First-principles data

PET-OMat-S (machine-learned potential) run on tetragonal Y₂Lu₅GaN₈ (P4/mmm) (remark: without LO-TO splitting) finished: highest zone-center phonon = 564 cm-1